Simulation summary

[one-shot HSE06 on r2SCAN+rVV10 orbitals and geometries] a free-standing (-111) film of 6 cation layers cut from monoclinic (P21/c) HfO2, with 2 H2O taken up on each face, doped with 2 Gd for Hf and 1 O vacancy per 44 Å² cell, dopants in the outermost cation layer (remark: the same calculation in r2SCAN+rVV10 missed its lab check): segregation energy from the film's middle (negative if favorable) = -0.986 eV per Gd